{"formula": "PbCuAsS3", "sg": "Pmn21", "xc": "BLYP", "electronic contribution to the dielectric constant": 8.02}
{"formula": "Ca2AlTaO6", "sg": "P21/c", "xc": "r2SCANh", "electronic contribution to the dielectric constant": 3.84}